formula  case  method  remark  magnetic moment of the Co solute [μB]
Co substituting for Al at the Σ11 (113)[1-10] symmetric tilt grain boundary in L12 Al3Sc  0.9 solute atoms per nm²  DFT-LDA  the solute's site lies off the boundary plane; the functionals differ on the solute's moment  0.00